Calculated properties

Compound & Space group & measured & Method & Result \\
\hline
SrGeO4H2 & I-42d & - & r²SCAN & n (E ⊥ c) 1.726; n (E ∥ c) 1.685 \\
RuSi$_{4}$P$_{4}$ & P1 & - & r²SCAN & refractive index for light polarized at θ = 45° from z and φ = −16° from x 3.620; refractive index for light polarized at θ = 89° from z and φ = 76° from x 3.664; refractive index for light polarized at θ = 45° from z and φ = 167° from x 3.721 \\
Mg$_{3}$Ga$_{2}$S$_{6}$ & R3 & - & r²SCAN & n (E ⊥ c) 2.098; n (E ∥ c) 2.081 \\
SrTiTeO6 & P312 & - & r²SCAN & n (E ⊥ c) 2.031; n (E ∥ c) 1.725 \\
Be$_{2}$Si$_{2}$As$_{3}$P & C2 & - & r²SCAN & refractive index for light polarized at θ = 7° from z and φ = 0° from x 3.053; n (E ∥ b) 3.060; refractive index for light polarized at θ = 83° from z and φ = 180° from x 3.091 \\
RhSeF & P3m1 & - & r²SCAN & n (E ⊥ c) 3.423; n (E ∥ c) 2.158 \\
ZnBeTe2 & I-42d & - & r²SCAN and r²SCAN+rVV10 & n (E ⊥ c) 2.731; n (E ∥ c) 2.699 \\
Pb$_{3}$Zn$_{3}$(TeO$_{6}$)(PO$_{4}$)$_{2}$ & P321 & Pb3Zn3(TeO6)(PO4)2 (kuksite, Cmmm): refractive index 1.981 (at 589 nm, greatest principal value), refractive index 1.971 (at 589 nm, least principal value) & r²SCAN & n (E ⊥ c) 1.932; n (E ∥ c) 1.913 \\
YScO2S & P4mm & - & r²SCAN & n (E ⊥ c) 2.140; n (E ∥ c) 2.123 \\
Ba2MgSi2O7 & P-421m & - & r²SCAN & n (E ⊥ c) 1.669; n (E ∥ c) 1.699 \\
Y$_{2}$Zr$_{8}$O$_{19}$ & P$\bar{4}$m2 & Zr0.8Y0.2O1.9 (alloy, Fm-3m): refractive index 1.93 (film, visible range, approximate, packing density about 0.90, transmittance and reflectance fit) & r²SCAN & n (E ⊥ c) 2.250; n (E ∥ c) 2.169 \\
MgZnTe2 & Pmn21 & - & r²SCAN and r²SCAN+rVV10 & n (E ∥ a) 2.495; n (E ∥ b) 2.466; n (E ∥ c) 2.516 \\
BaSrMgBi2 & Cmc21 & - & r²SCAN and r²SCAN+rVV10 & n (E ∥ a) 3.227; n (E ∥ b) 3.195; n (E ∥ c) 3.180 \\
W$_{3}$MoSe$_{2}$S$_{6}$ & P$\bar{6}$m2 & - & r²SCAN & n (E ⊥ c) 3.749; n (E ∥ c) 2.403 \\
KMgPO4·H2O & Pmn21 & - & r²SCAN & n (E ∥ a) 1.563; n (E ∥ b) 1.543; n (E ∥ c) 1.573 \\
Ag2GaAlTe4 & I-4 & - & r²SCAN & n (E ⊥ c) 2.950; n (E ∥ c) 2.943 \\